First-principles data

[HSE06 ΔSCF on r²SCAN+rVV10 geometries] α-cristobalite SiO2(101) with 4.9 single silanols per nm², Fe atom (in FeHS; bonded to S, and to 2 O of the surface) of the adsorbed product of the step O-Fe(C5H5)* + H2S → O-Fe(SH)* + CpH (earlier: FeCp2 binds at O-H and loses Cp as CpH), coverage 0.61 per nm² (remark: its lab check passed, but had no case like this; its calibration, in a metal, may not carry over; the product may have lower forms; less sure, as electrons probably drifted into a level that the hole pulls down; about the mean of a spin-split line; functionals disagree widely; less sure for a transition metal in a compound): EB(Fe 2p3/2) (adsorbate-free surface E_vac = 0, calibrated to one experimental line) = 716.46 eV